First-principles data

Formula  Space group  Case  Functional  Result
K2InBiCl6  R3  neutral K vacancy (site 2 of 2), 30-atom cell  HSE06 hybrid DFT  calculated gap between the highest occupied and lowest unoccupied levels 0.000 eV
orthorhombic silver potassium carbonate (KAgCO3)  Ibca, orthorhombic  nitrogen at the oxygen position (4-fold site), 1 in 12  r2SCAN+D3(BJ)-ATM  calculated gap between the highest occupied and lowest unoccupied levels 1.236 eV
monoclinic tungsten(IV) chloride (WCl4)  C2/m, monoclinic  -  HSE06 hybrid DFT  calculated gap between the highest occupied and lowest unoccupied levels 1.097 eV
tetragonal TiV2MoO10  P4, tetragonal  neutral oxygen vacancy (next to 1 Mo and 1 V), 28-atom cell  DD-PBE0  calculated gap between the highest occupied and lowest unoccupied levels 1.119 eV; net magnetic moment of the simulation cell (spin only) 2 μB
orthorhombic mercury(II) selenide (HgSe)  Pnma, orthorhombic  neutral mercury interstitial, 32-atom cell  DFT-LDA  calculated gap between the highest occupied and lowest unoccupied levels 0.000 eV
orthorhombic YScN2  Pmm2, orthorhombic  carbon at the nitrogen position (site 6 of 8), 1 in 16  r2SCAN meta-GGA  calculated gap between the highest occupied and lowest unoccupied levels 0.000 eV
Pb7SSe4Te2  Fmm2  In substituting for Pb (site 3 of 7), 1 in 14  r2SCAN+rVV10  calculated gap between the highest occupied and lowest unoccupied levels 0.000 eV
kesterite CZGeS  I-4, tetragonal  platinum at the germanium position, 1 in 4  DFT (PBEsol)  calculated gap between the highest occupied and lowest unoccupied levels 0.000 eV
beta-zinc molybdenum oxide  -  iridium at the zinc position, 1 in 4  HSE06 hybrid DFT  calculated gap between the highest occupied and lowest unoccupied levels 0.000 eV
trigonal In3GaPAs3  P3m1, trigonal  silicon at the arsenic position (next to 3 Ga and 1 In), 1 in 12  DFT (PBEsol)  calculated gap between the highest occupied and lowest unoccupied levels 0.000 eV
orthorhombic SrCa2Pt  Pnma, orthorhombic  neutral calcium interstitial, 32-atom cell  BLYP  calculated gap between the highest occupied and lowest unoccupied levels 0.000 eV
YSc3In2N6  C2  neutral Sc vacancy (site 3 of 3), 36-atom cell  DD-RSH-CAM  calculated gap between the highest occupied and lowest unoccupied levels 0.000 eV; net magnetic moment of the simulation cell (spin only) 3 μB; maximum spin magnetic moment on a single atom 0.627 μB
monoclinic Rb2OsF2Cl4  C2/m, monoclinic  neutral chlorine vacancy, 36-atom cell  DFT (PBEsol)  calculated gap between the highest occupied and lowest unoccupied levels 0.000 eV
Cd2HgSeTe2  Cmc21  Bi substituting for Se, 1 in 6  AM05  calculated gap between the highest occupied and lowest unoccupied levels 0.000 eV
AlBN2  P-4m2  neutral N vacancy (next to 2 Al and 2 B), 32-atom cell  WC  calculated gap between the highest occupied and lowest unoccupied levels 0.000 eV
orthorhombic CsVSe3  C2221, orthorhombic  neutral selenium vacancy (next to 2 V), 40-atom cell  DFT (PBEsol)  calculated gap between the highest occupied and lowest unoccupied levels 0.000 eV